DFT results

At the PBEsol level, SiSnGe2O8 (space group P2/m) shows an electron effective mass of 0.26 m₀.

At the PBEsol level, a free-standing 2D crystal of GeP (-0.5% in-plane biaxial strain) shows an electron effective mass of 0.26 m₀.